First-principles data

The (110) surface plane of cubic NbC (F-43m) (thickness t = 8.5 Å) was studied in MACE-MPA-0 (machine-learned potential), where its surface energy equals 1.79 J/m². Experimentally, NbC (Fm-3m) has a mean surface energy of 2.35 J/m².